DFT results

crystal  space group  system  functional  remark  result
YTbSb2  No. 164  H_i  r²SCAN+rVV10  4f moments left out  ΔM_tot of the cell on adding one H atom 0.00 μB
BeMgSi2N4  No. 7  H_i  DFT (r2SCAN)  -  ΔM_tot of the cell on adding one H atom 1 μB
MgHf2TiN4  P4/mmm  interstitial H  OFR2  -  ΔM_tot of the cell on adding one H atom 0.00 μB
GeSi2N4  No. 122  H_i  DFT (r2SCAN)  -  ΔM_tot of the cell on adding one H atom 1 μB
TiWC2  R3m  interstitial H  DFT (r2SCAN)  -  ΔM_tot of the cell on adding one H atom 0.00 μB
orthorhombic PtSi  No. 62  H_i  DFT (r2SCAN)  -  ΔM_tot of the cell on adding one H atom 0.00 μB
Pt4BaK  No. 216  H_i  DFT (r2SCAN)  -  ΔM_tot of the cell on adding one H atom 0.00 μB
MoNb2Sb  No. 131  H_i  DFT (r2SCAN)  -  ΔM_tot of the cell on adding one H atom 0.00 μB
InNiSc  No. 51  H_i  DFT (r2SCAN)  -  ΔM_tot of the cell on adding one H atom 0.00 μB
Pb2CaSb2  No. 166  H_i  DFT (r2SCAN)  -  ΔM_tot of the cell on adding one H atom 0.00 μB
Ni4CaAs2  No. 136  H_i  DFT (r2SCAN)  -  ΔM_tot of the cell on adding one H atom 0.00 μB
Nb3N5  No. 63  H_i  DFT (r2SCAN)  -  ΔM_tot of the cell on adding one H atom 0.00 μB
BiNb6Te  No. 99  H_i  DFT (r2SCAN)  -  ΔM_tot of the cell on adding one H atom 0.00 μB
W7KN12  No. 162  H_i  BEEF-vdW  -  ΔM_tot of the cell on adding one H atom 0.00 μB
BeNiCoSi  No. 216  H_i  BEEF-vdW  -  ΔM_tot of the cell on adding one H atom -3.68 μB
chalcopyrite-type LiPN2  -  H_i  DFT (r2SCAN)  -  ΔM_tot of the cell on adding one H atom 1 μB
L12 AlFe3  -  H_i  DFT (r2SCAN)  -  ΔM_tot of the cell on adding one H atom -0.03 μB; net moment loss −ΔM on addition of one H atom 0.03 μB
NiPrB  No. 129  H_i  DFT (r2SCAN)  4f moments left out  ΔM_tot of the cell on adding one H atom 0.38 μB
SnNi2Y5  No. 140  H_i  DFT (r2SCAN)  -  ΔM_tot of the cell on adding one H atom -0.49 μB
AlBe3N3  No. 160  H_i  DFT (r2SCAN)  -  ΔM_tot of the cell on adding one H atom 1 μB
Ta4VC5  I4/m  interstitial H  revTPSS  -  ΔM_tot of the cell on adding one H atom 0.00 μB
CrV3C4  No. 221  H_i  DFT (r2SCAN)  -  ΔM_tot of the cell on adding one H atom -0.15 μB
LaIn3  Pm-3m  interstitial H  MS2  -  ΔM_tot of the cell on adding one H atom 0.00 μB
RuNb3  No. 225  H_i  DFT (r2SCAN)  -  ΔM_tot of the cell on adding one H atom 0.00 μB
AlLuO3  No. 62  H_i  SCAN  -  ΔM_tot of the cell on adding one H atom 1 μB
PtNi6Ge  No. 123  H_i  DFT (r2SCAN)  -  ΔM_tot of the cell on adding one H atom -0.99 μB; net moment loss −ΔM on addition of one H atom 0.99 μB
YMg2  Cmcm  interstitial H  DFT (r2SCAN)  -  ΔM_tot of the cell on adding one H atom -0.91 μB
In4Sb3P  No. 25  H_i  r²SCAN+rVV10  -  ΔM_tot of the cell on adding one H atom 0.00 μB
NbGe2  P6222  interstitial H  DFT (r2SCAN)  -  ΔM_tot of the cell on adding one H atom 0.00 μB
Mg5InSb4  P-3m1  interstitial H  MS2  -  ΔM_tot of the cell on adding one H atom 0.00 μB
PtNi6Sb  No. 225  H_i  DFT (r2SCAN)  -  ΔM_tot of the cell on adding one H atom -2.24 μB; net moment loss −ΔM on addition of one H atom 2.24 μB
ZnMgSiO4  No. 74  H_i  DFT (r2SCAN)  -  ΔM_tot of the cell on adding one H atom 0.96 μB